Computed values

Formula; System; Theory; Remark; Result
V_N–2H complex near the Al₂O₃/GaN(0001) interface; 1.5 Å into the GaN from interface 1, the Ga face, (0001), of GaN against Al2O3; TASK; "one site in one model; a metastable level in HSE06; the same calculation in HSE06 missed its lab check"; "thermodynamic charge transition level ε(+2/+1) referenced to the GaN valence band maximum 0.13 eV; thermodynamic charge transition level ε(+1/0) referenced to the GaN valence band maximum 2.88 eV; thermodynamic charge transition level ε(0/-1) referenced to the GaN valence band maximum 2.00 eV"
interstitial hydrogen near the interfaces of Si₃N₄ with the two polar faces of GaN; 2.7 Å into the amorphous Si3N4 from interface 1, the Ga face, (0001), of GaN against Si3N4, bonded to 1 N at charge +2, bonded to 1 Si at charge -1; HSE06; "one site in one model; one charge is only metastable; the defect moves or rebonds away from this site; the H stays a proton, with its electrons on the stack's own atoms; this method missed its lab check"; "thermodynamic charge transition level ε(+1/0) referenced to the GaN valence band maximum 3.27 eV; trap depth below the GaN conduction band edge, +1/0 transition -0.06 eV; (+1/0) charge transition level above the a-Si₃N₄ VBM 2.82 eV; energy from the +1/0 transition level up to the amorphous Si₃N₄ CBM 1.62 eV"